Computed values

aluminum and tantalum co-doped tetragonal-phase HfO2 (P42/nmc), at 3.12% and 3.12% of cation sites, respectively, zero external stress, random alloy modelled by one Hf30AlTaO64 SQS
functional: r2SCAN+rVV10
remark: the tetragonal cell is distorted, and is tetragonal only on average
effective CN of O: 3.1
mean bond length at O sites: 2.104 Å

HfO2 (polar orthorhombic, Pca2_1) co-doped with Gd on 12.5% and Ti on 6.25% of cation sites, with charge-compensating vacancies on 3.12% of the O sublattice, zero external stress, random alloy modelled by one Hf26Gd4Ti2O62 SQS
functional: r2SCAN+rVV10
remark: the polar phase is strongly distorted
effective CN of O: 3.3
mean bond length at O sites: 2.126 Å

rocksalt Al0.67Sc0.33N co-doped with 4.17% Be on the cation sublattice and 4.17% O on the anion sublattice, zero external stress, random alloy modelled by one Al30Sc16Be2N46O2 SQS
functional: r2SCAN+rVV10
effective CN of O: 4.4
mean bond length at O sites: 2.065 Å
effective CN of N: 5.6
mean bond length at N sites: 2.075 Å

antipolar Pbca HfO2 co-doped with 3.12% Al and 3.12% Sc on the cation sublattice and charge-compensated by 1.56% vacancies on the O sublattice, zero external stress, random alloy modelled by one Hf30AlScO63 SQS
functional: r2SCAN+rVV10
effective CN of O: 3.4
mean bond length at O sites: 2.119 Å

antipolar Pbca-ZrO2 with 3.12% of the host cations replaced by gadolinium and 3.12% by tantalum, zero external stress, random alloy modelled by one Zr30GdTaO64 SQS
functional: r2SCAN+rVV10
effective CN of O: 3.4
mean bond length at O sites: 2.146 Å

layered hexagonal (held flat) GaN with Be on 4.17% of the cation sites and O on 4.17% of the anion sites, stress-free, one quasi-random Ga46Be2N46O2 cell
functional: r2SCAN+rVV10
effective CN of O: 2.5
mean bond length at O sites: 1.817 Å

monoclinic Hf0.5Zr0.5O2, space group P21/c, doped with lutetium (6.25% of cation sites) and containing 1.56% compensating oxygen vacancies, in-plane lattice fixed to the polar phase's (111) plane at +2% biaxial strain, most stable orientation of this phase, one Hf15Zr15Lu2O63 special quasirandom structure
functional: r2SCAN+rVV10
effective CN of O: 3.4
mean bond length at O sites: 2.131 Å

tetragonal (P42/nmc) HfO2 with Al on 12.5% of the cation sites and Ta on 12.5% of the cation sites, stress-free, one quasi-random Hf24Al4Ta4O64 cell
functional: r2SCAN+rVV10
remark: the tetragonal cell is distorted, and is tetragonal only on average
effective CN of O: 2.9
mean bond length at O sites: 2.059 Å

polar Pca2₁ phase of Hf0.5Zr0.5O2 with 6.25 cat.% Y and compensating vacancies on 1.56% of O sites, (001) epitaxial film, +2% biaxial strain, alloy modeled by one Hf15Zr15Y2O63 SQS
functional: r2SCAN+rVV10
effective CN of O: 3.3
mean bond length at O sites: 2.152 Å

monoclinic (P21/c) ZrO2 with Sc on 6.25% of the cation sites and V on 6.25% of the cation sites, stress-free, one quasi-random Zr28Sc2V2O64 cell
functional: r2SCAN+rVV10
effective CN of O: 3.2
mean bond length at O sites: 2.101 Å

monoclinic (P21/c) ZrO2 where Al and Ga occupy 3.12% and 3.12% of the cation sites and compensating vacancies occupy 1.56% of the O sites, zero external stress, random alloy modelled by one Zr30AlGaO63 SQS
functional: r2SCAN+rVV10
effective CN of O: 3.3
mean bond length at O sites: 2.123 Å

antipolar Pbca HfO2 co-doped with 12.5% Al and 6.25% Ti on the cation sublattice and charge-compensated by 3.12% vacancies on the O sublattice, zero external stress, random alloy modelled by one Hf26Al4Ti2O62 SQS
functional: r2SCAN+rVV10
effective CN of O: 3.3
mean bond length at O sites: 2.084 Å

Mg-doped tetragonal (P42/nmc) Hf0.5Zr0.5O2 with Mg on 6.25% of cation sites and compensating vacancies on 3.12% of O sites, in-plane lattice fixed to the polar phase's (111) plane at 0% biaxial strain, most stable orientation of this phase, one Hf15Zr15Mg2O62 special quasirandom structure
functional: r2SCAN+rVV10
remark: the tetragonal cell is distorted, and is tetragonal only on average
effective CN of O: 3.5
mean bond length at O sites: 2.140 Å

zinc-blende AlN co-doped with 2.08% Zn on the cation sublattice and 2.08% O on the anion sublattice, zero external stress, random alloy modelled by one Al47ZnN47O SQS
functional: r2SCAN+rVV10
effective CN of O: 3.4
mean bond length at O sites: 1.897 Å

antipolar o-Hf0.5Zr0.5O2 (Pbca) with 6.25% Y cation substitution compensated by 1.56% vacancies on the O sublattice, zero external stress, random alloy modelled by one Hf15Zr15Y2O63 SQS
functional: r2SCAN+rVV10
effective CN of O: 3.4
mean bond length at O sites: 2.142 Å

monoclinic (P21/c) ZrO2 with La on 6.25% of the cation sites, Y on 6.25% of the cation sites and compensating vacancies on 3.12% of the O sites, stress-free, one quasi-random Zr28La2Y2O62 cell
functional: r2SCAN+rVV10
effective CN of O: 3.3
mean bond length at O sites: 2.151 Å